1. interstitial hydrogen near the SiO<sub>2</sub>/Si(110) heterointerface, 0.0 Å on the Si side of interface 2, coordinated by 1 O at charge +1 and by 1 Si at charge -1: HSE (remark: one site in one model; shallow levels aren't counted; its depth differs with its charge) stable charge with the Fermi level at the VBM of Si 1 e, stable charge with the Fermi level at the CBM of Si -1 e
2. Si dangling bond back-bonded to two Si and one O near the HfSiO<sub>4</sub>/Si(001) interface, distance from interface 2 0.6 Å, within Si, underside (001) face adjoining HfSiO<sub>4</sub>: TASK (remark: one site in one model; shallow levels aren't counted) stable charge with the Fermi level at the VBM of Si 1 e, stable charge with the Fermi level at the CBM of Si 0.00 e